r2SCAN gives the (010) surface of KBa4LaIn4O12 [Cmmm] an ionization energy of 4.20 eV.